[r²SCAN] triclinic ordered Al₂Se₂.₅S₀.₅ (P1, triclinic): mean electron effective mass = 0.26 m_e
[PBEsol] triclinic Ca₂C₄N₄Se₃S (P1, triclinic) (remark: doubtful): mean electron effective mass = 1.23 m_e
[r2SCAN+rVV10] orthorhombic ordered Sn₀.₂₅Si₀.₇₅O₂ (Pmmm, orthorhombic): mean electron effective mass = 0.38 m_e
[r²SCAN] SnBiF5 (C2/c) (remark: doubtful): mean electron effective mass = 0.58 m_e
[PBEsol] rhombohedral AlLuY₂O₆ (R3̄, rhombohedral): mean electron effective mass = 0.53 m_e
[revTPSS] rhombohedral RhCsSe₂ (R3̄m, rhombohedral): mean electron effective mass = 0.30 m_e
[v2-sregTM] In2SnTe5 (P1): mean electron effective mass = 0.50 m_e
[rMGGAC] tetragonal Cs₂SiCl₅Br (I4mm, tetragonal): mean electron effective mass = 0.69 m_e
[HSE06] orthorhombic Pb₃CdTe₄ (Pmm2, orthorhombic): mean electron effective mass = 0.23 m_e
[TASK] Ba2GaTaO6 (Fm-3m) (remark: doubtful): mean electron effective mass = 1.32 m_e
[LDA] Mg5Se4Te (R3m): mean electron effective mass = 0.17 m_e
[PBEsol] orthorhombic Sr₃AsP (Pmmn, orthorhombic): mean electron effective mass = 0.18 m_e
[vdW-DF-cx] tetragonal AlLiSiO₄ (I4̄, tetragonal): mean electron effective mass = 0.48 m_e
[PBEsol] rhombohedral RhRbNa₂Cl₆ (R3, rhombohedral) (remark: doubtful): mean electron effective mass = 3.03 m_e
[LDA] trigonal MgZn₂BaSi₂O₈ (P3̄, trigonal): mean electron effective mass = 0.38 m_e
[MS0] tetragonal Na₂KCsTe₂ (P4mm, tetragonal): mean electron effective mass = 0.27 m_e
[HSE03] orthorhombic V₂Rb₂Br₅Cl (Amm2, orthorhombic) (remark: not the ground state): mean electron effective mass = 0.83 m_e
[PBEsol] trigonal HgCdBeSe₃ (P3m1, trigonal) (remark: doubtful: the gap is so narrow that the bands may be inverted): mean electron effective mass = 0.04 m_e
[LDA] monoclinic CdCa₂I₆ (C2/m, monoclinic) (remark: doubtful): mean electron effective mass = 0.30 m_e
[PBEsol] tetragonal IrSr₂H₅ (I4mm, tetragonal): mean electron effective mass = 0.59 m_e
[TASK] Mg4SSe2Te (Pmm2): mean electron effective mass = 0.34 m_e
[PBEsol] monoclinic HgTlRbS₂ (P2/c, monoclinic): mean electron effective mass = 0.40 m_e
[PBEsol] tetragonal Li₂GeMoN₄ (I4̄, tetragonal): mean electron effective mass = 0.59 m_e
[PBEsol] YScAlN3 (P3m1) (remark: doubtful: the gap is so narrow that the bands may be inverted): mean electron effective mass = 0.27 m_e
[PBEsol] monoclinic AlSrSiP₃ (P2₁, monoclinic): mean electron effective mass = 0.62 m_e
[HLE16] rhombohedral Ag₃K₂RbSb₂ (R3̄m, rhombohedral): mean electron effective mass = 0.47 m_e
[PBEsol] monoclinic AuAgCs₄PAs (Cm, monoclinic): mean electron effective mass = 0.36 m_e
[r²SCAN] rhombohedral ZnCdMg₂O₄ (R3m, rhombohedral): mean electron effective mass = 0.30 m_e
[r2SCAN+D4] Zn7S4Se3 (R3m): mean electron effective mass = 0.17 m_e
[OFR2] trigonal ScCsS₂ (P3̄m1, trigonal): mean electron effective mass = 0.56 m_e
[r2SCAN+rVV10] monoclinic Cu₂CaSeS (C2/m, monoclinic): mean electron effective mass = 0.19 m_e
[PBEsol+SOC] tetragonal lithium aluminum diselenide (LiAlSe₂) (P4̄m2, tetragonal): mean electron effective mass = 0.21 m_e